Calculated properties

Calculations on Mn4Si5O15 (P-1, triclinic) with r²SCAN+U yield a mean Bader atomic volume of manganese of 9.4 Å³, a mean Bader atomic volume of silicon of 2.8 Å³ and a mean Bader atomic volume of oxygen of 15.0 Å³.